We ran HSE06 on r²SCAN geometries on α-Ga2O3 (R-3c) with Nb on 6.25% of the Ga sites (2.6×10²¹ cm⁻³) (periodic array of neutral dopants, at the undoped r2SCAN lattice, no spin-orbit coupling) (remark: not checked against measurements) and found that its mean energy of the majority-spin Nb d level in the conduction band above the valence band edge is 6.39 eV, its bottom edge of the Nb d level (majority spin) in the CB relative to the VBM is 6.29 eV, its majority-spin Nb d band top in the conduction band, referenced to the valence band maximum is 6.53 eV, its filling of the majority-spin Nb d level in the conduction band is 0.0 % and its percentage of the majority-spin Nb d level in the conduction band residing on Nb is 72 %.